DFT results

interstitial H near the interface of amorphous SiO2 on monolayer MoS2, 0.4 Å into the monolayer MoS2 from interface 2, bonded to 1 O at charge +1, bonded to 1 S at charge -1 by HSE06+D3(BJ) (remark: one site in one model; a metastable level; includes a wider rearrangement of the stack; this method missed its lab check; includes rebonding) => vertical level for charge 0 → +1 above the VBM of monolayer MoS2 0.71 eV, ionic relaxation energy in charge state +1 after a vertical transition from charge state 0 1.22 eV, configuration coordinate displacement ΔQ for the +1/0 transition 5.2 amu^½ Å